First-principles data

cubic Tl3KBr4 (Pm-3m, no. 221) / PET-OMAD-S (machine-learned potential) / bulk modulus: 20 GPa
monoclinic GaFe5 (C2/m, no. 12), +2.4% uniaxial strain along [010] / PBEsol+DMFT / largest lasting moment of a d shell in the paramagnet: 1.991 μB / largest instantaneous moment of a d shell: 2.442 μB
tetragonal La2AsS (P4/mmm, no. 123) / r²SCAN / density of states within about 0.2 eV of the Fermi level: 0.380 states/eV per atom / mean Fermi velocity: 6.722 10⁵ m/s / shear modulus (Hill average): 45.09 GPa / Young's modulus (Hill average): 113.1 GPa / elastic constant C11: 132.8 GPa / elastic constant C12: 71.83 GPa
monoclinic CsHTe (P2_1/m, no. 11) / r²SCAN (remark: without LO-TO splitting) / top optical phonon: 2072 cm-1